Brittle cleavage along a (111) sheet of Mn solutes occupying Rh lattice sites in Rh (space group Fm$\bar{3}$m, no. 225) (manganese sheet concentration 4.0/nm², equivalent to 1 in every 4 primitive planar cells, neutral supercell, split at an interlayer distance of 2.19 Å) was studied in r2SCAN+rVV10 on r2SCAN geometries (remark: the same calculation in r2SCAN missed its lab check; r2SCAN probably overstates the clean faces' magnetism), where its change in the relaxed work of separation per Mn atom (its segregation energy from the crystal to the new surface, negative if it embrittles) equals -0.24 eV and its relative change in the relaxed work of separation (from the pure crystal's) equals -2.8 %.